DFT results

| Compound | Space group | Theory | Remark | Energy of mixing from InTe and InP in the Fm-3m structure [meV/atom] |
|---|---|---|---|---|
| cubic In₄P₃Te | Pm3̄m, No. 221 | PET-OMAD-S (machine-learned potential) | doubtful: the cell and its end members may not have kept one structure | 88.50 |
| tetragonal In₂PTe | P4/mmm, No. 123 | r2SCAN | doubtful: the cell and its end members may not have kept one structure | 120.4 |